| Formula | Symmetry | Case | Theory | Remark | ¹⁷O A-tensor eigenvalue of smallest magnitude [MHz] | Oxygen-17 hyperfine interaction tensor eigenvalue with the middle absolute value [MHz] | Oxygen-17 hyperfine interaction tensor eigenvalue farthest from zero [MHz] | A_iso^core(¹⁷O) [MHz] |
|---|---|---|---|---|---|---|---|---|
| alpha-quartz silica | - | nitrogen at the oxygen position neighboring zirconium at the silicon position, charge +2, spin 1/2, about C1 symmetry, nucleus: O with 2 Si at 1.58 to 1.64 Å, 2.75 Å from the atom with the most spin | HSE06 | - | -0.51 | -0.57 | -12.8 | 3.10 |
| β-Ga2O3 | C2/m | Fe on Ga's site next to Sn on Ga's site, charge +1, spin 5/2, on the Ga site with 6 O at a mean 2.00 Å and the Ga site with 6 O at a mean 2.00 Å, about C1 symmetry, nucleus: O with 2 Ga at 1.84 Å and 1 Fe at 1.93 Å, 1.93 Å from the atom with the most spin | HSE06 | - | -12.7 | -16.0 | -20.3 | 3.12 |
| ordered Hf0.5Zr0.5O2 | Pc | scandium at the hafnium position neighboring scandium at the hafnium position, polar orthorhombic phase, Hf and Zr in alternate (001) planes, charge -1, spin 1/2, about C1 symmetry, nucleus: O with 2 Sc at 2.15 to 2.25 Å and 1 Zr at 2.25 Å, with the most spin | HSE06 | this charge is never the stable one | 78.2 | 79.2 | -294 | 106 |
| monoclinic HfO2 | P21/c | Sc on Hf's site next to Ta on Hf's site, charge -1, spin 1/2, about C1 symmetry, nucleus: O with 1 Ta at 2.02 Å and 2 Hf at 2.07 to 2.12 Å, 2.02 Å from the atom with the most spin | HSE06 | - | -2.65 | 6.31 | 8.37 | 0.70 |
| tetragonal rutile tin dioxide | - | technetium at the tin position, charge +1, spin 1, about C2h symmetry, nucleus: O with 1 Tc at 1.95 Å and 2 Sn at 2.14 Å, 1.95 Å from the atom with the most spin, mean of 2 alike | HSE06 | - | 2.96 | -4.01 | 9.70 | -1.10 |
| alpha-Al2O3 | R-3c | F on O's site next to N on O's site, charge +1, spin 1/2, about C1 symmetry, nucleus: O with 4 Al at 1.85 to 2.03 Å, 2.72 Å from the atom with the most spin | HSE06 | - | -6.62 | -6.65 | -26.8 | 5.20 |
| zirconium silicate | I41/amd | phosphorus at the silicon position neighboring yttrium at the zirconium position, charge +1, spin 1/2, about Cs symmetry, nucleus: O with 1 Si at 1.59 Å, 1 Zr at 2.14 Å and 1 Y at 2.35 Å, 2.52 Å from the atom with the most spin | HSE06 | - | 3.69 | 4.24 | -11.3 | 4.22 |
| monoclinic ZrO2 | P21/c | Ti on Zr's site next to interstitial O, charge +1, spin 1/2, about C1 symmetry, nucleus: O with 3 Zr at 2.05 to 2.15 Å and 1 O at 2.36 Å, 2.36 Å from the atom with the most spin | HSE06 | - | -5.56 | -5.95 | -46.6 | 11.4 |
| magnesium oxide | - | boron at the magnesium position neighboring boron at the magnesium position, charge +1, spin 1/2, about C2 symmetry, nucleus: O with 6 Mg at 2.08 to 2.20 Å, 2.79 Å from the atom with the most spin, mean of 2 alike | HSE06 | this charge is never the stable one | -1.54 | -1.55 | -2.58 | 0.02 |
| InGaZnO4 | P2/m | N on O's site next to N on O's site, Ga and Zn ordered in rows, charge +1, spin 1/2, on the O site with 2 Ga and 2 Zn at a mean 1.99 Å and the O site with 2 Ga and 2 Zn at a mean 1.99 Å, about C2h symmetry, nucleus: O with 1 Zn at 2.01 Å and 3 In at 2.17 to 2.20 Å, 3.44 Å from the atom with the most spin, mean of 4 alike | HSE06 | - | -1.25 | -1.29 | -3.64 | 0.50 |
| cubic yttrium oxide | Ia-3 | interstitial oxygen neighboring interstitial oxygen, charge +1, spin 1/2, about C1 symmetry, nucleus: O with 1 O at 1.46 Å and 3 Y at 2.22 to 2.37 Å, part of the defect, 3.72 Å from the atom with the most spin | HSE06 | - | 0.28 | -0.35 | 0.58 | 0.05 |
| hafnon (hafnium silicate) | - | lanthanum at the hafnium position, charge +1, spin 1, about C1 symmetry, nucleus: O with 1 Si at 1.60 Å, 1 Hf at 2.12 Å and 1 La at 2.44 Å, 2.42 Å from the atom with the most spin | HSE06 | the defect's images may have set the spin's place | 4.99 | 5.10 | -17.6 | 6.34 |
| tetragonal germanium dioxide | - | fluorine at the oxygen position neighboring nitrogen at the oxygen position, charge +1, spin 1/2, about C2v symmetry, nucleus: O with 3 Ge at 1.89 to 1.90 Å, 2.65 Å from the atom with the most spin, mean of 4 alike | HSE06 | - | -2.43 | -2.87 | -14.5 | 2.72 |